First-principles data

LaMg2Zn4 [I4/mmm], (110) surface
functional: r²SCAN
specific surface energy: 0.90 J m⁻²

ZnBeSe2 [Pmn21]
functional: the study of doping limits (r²SCAN, against HSE06's band edges)
Fermi-level limit for hole doping, measured upward from the top of the valence band: -0.77 eV
n-type doping limit below the conduction band minimum: 0.93 eV

GdAg7ZnSn3Te4Se8 [P1]
functional: r²SCAN
volumetric mass density: 5.91 g/cm3
formation energy with respect to competing phases: 72 meV/atom
E_coh: 3.12 eV/atom

Cr4GaB4 [Pmmn]
functional: r²SCAN
net spin moment: 0.00 μ_B/atom

NiO (nickel oxide) [I4/m]
functional: r²SCAN+U
volumetric mass density: 4.62 g/cm3
formation energy with respect to competing phases: 342 meV/atom
experimental value: NiO (NaCl type, Fm-3m): density 6.8 g/cm³ (pycnometry)

Sc3ZrP4(31-1) slab [C2/m]
functional: r²SCAN
work function Φ: 3.93 eV

NaMg15Hf15CrB64 [P6/mmm]
functional: r²SCAN
remark: the magnetic order is undecided
net spin moment: 0.02 μ_B/atom

MgNi2(BO3)2 [Pnnm]
functional: r²SCAN+U
maximum local magnetic moment: 1.72 Bohr magnetons
magnetic polarization J: 0.00 T
E(lowest non-FM order) − E(FM): -8 meV per magnetic atom